First-principles data

When CaPbSb2O8 (space group P-1) is calculated with r2SCAN, the magnetic moment is 0.00 μ_B/atom.

We ran r2SCAN+rVV10 on Sc3Zr4S7 (space group P-6) and found that its magnetic moment is 0.00 μ_B/atom.

When β-cristobalite SiO2 (space group Fd-3m) is calculated with HSE06, the magnetic moment is 0.00 μ_B/atom.

When PtSnF7 (space group C2) is calculated with r2SCAN+rVV10, the magnetic moment is 0.00 μ_B/atom.

We ran r2SCAN+rVV10 on MgNi5As4 (space group C2) and found that its magnetic moment is 0.00 μ_B/atom.

We ran r2SCAN+rVV10 on ScInTe2 (space group R-3m) and found that its magnetic moment is 0.00 μ_B/atom.

When BaV8O20 (space group P2) is calculated with r2SCAN+U, the magnetic moment is 0.00 μ_B/atom.

When KTP-type NaV(PO4)F is calculated with r2SCAN+U (remark: the magnetic order is undecided), the magnetic moment is 0.25 μ_B/atom.

We ran r2SCAN on Al3NbO6 (space group P63/mmc) and found that its magnetic moment is 0.00 μ_B/atom.

When MnFe3B2 (space group Fdd2) is calculated with r2SCAN, the magnetic moment is 1.62 μ_B/atom.

We ran r2SCAN on K2O (space group P63/mmc) and found that its magnetic moment is 0.00 μ_B/atom.

When SiSb4 (space group P-3m1) is calculated with r2SCAN+rVV10, the magnetic moment is 0.00 μ_B/atom.